Simulation summary

an O vacancy near the a-HfO2/monolayer-MoS2 interface (site in the amorphous HfO2 film, 4.2 Å off interface 1, CN = 3 (Hf)) was studied in r2SCAN+rVV10 (remark: one site in one model; one charge is only metastable; a lower structure may be missing; the same calculation in HSE06 missed its lab check), where its (+2/+1) charge transition level above the VBM of monolayer MoS2 equals 2.32 eV and its (+2/0) charge transition level above the VBM of monolayer MoS2 equals 2.33 eV. Within r2SCAN+rVV10, an O vacancy near the a-SiO2/monolayer-MoS2 interface (site in the amorphous SiO2 film, 1.8 Å off interface 1, CN = 2 (Si)) (remark: one site in one model; one charge is only metastable; not converged with the cell's size; the same calculation in HSE06 missed its lab check) is found to have a (+1/0) charge transition level above the VBM of monolayer MoS2 of -0.51 eV.